DFT results

Q: What does DFT (r2SCAN) give for Sc$_{2}$MgAu$_{4}$In in #166?
A: The permittivity at 633 nm (ε1) is -6.2 and the permittivity at 633 nm (ε2) is 11.